| formula | space group | functional | formation energy [eV/atom] |
|---|---|---|---|
| Ca2Mg(BO3)2 | R-3m | DFT-r2SCAN | -3.0 |
| BiCdSe | R-3m | r²SCAN+rVV10 | -0.4 |
| SnSr2B6S12 | Cc | DFT-r2SCAN | -0.9 |
| WNb2SrSe6 | P-6 | r²SCAN+rVV10 | -1.2 |